Simulation summary

VPt3 [Pm-3m], (311) surface, 5.8 Å film / PBEsol / mean nearest-neighbour distance: 2.535 Å / extent of the slab's atomic coordinates along the surface normal: 4.473 Å / shortest interatomic contact: 2.361 Å